With SevenNet-l3i5+D3(BJ) (machine-learned potential), we obtain for NaInPbO4 (I-4) (remark: without LO-TO splitting) a top zone-centre optical mode of 607 cm-1.